First-principles data

Ru at the coincidence interface of Rh(111) with N-terminated TiN(111), one solute atom per 1.00 nm², matched at 16:13 surface cells, rotated by 13.9°, TiN strained by -0.4% and -0.4% by r²SCAN (remark: not checked against measurements; an idealized interface, with no sites tried inside the TiN) => ΔE_seg for the most stable segregation site, bulk Rh substitutional reference (negative = attractive) -0.12 eV
vanadium at the [1-10] tilt Σ11 (113) symmetric coincidence-site-lattice grain boundary in FCC Rh, one solute atom per 0.84 nm² by RPBE (remark: the same calculation in r2SCAN missed its lab check) => ΔE_seg for the most stable segregation site, bulk Rh substitutional reference (negative = attractive) -0.04 eV
Ru at the coincidence interface of Rh(111) with two sheets of graphene, one solute atom per 0.81 nm², matched at 13:16 surface cells, rotated by 13.9°, graphene strained by -1.6% and -1.6% by rev-vdW-DF2 (remark: not checked against measurements; an idealized interface, with no sites tried inside the graphene) => ΔE_seg for the most stable segregation site, bulk Rh substitutional reference (negative = attractive) -0.11 eV
Mo at the Rh(111)‖3C-SiC(111) coincidence interface, SiC being Si-terminated, substituting on the most compressed Rh site, one solute atom per 0.75 nm², matched at 4:3 surface cells, rotated by 30°, SiC strained by 0.7% and 0.7% by r²SCAN (remark: not checked against measurements; an idealized interface, with no sites tried inside the SiC) => energy change on moving the solute from a substitutional site in bulk Rh to the segregation site -0.01 eV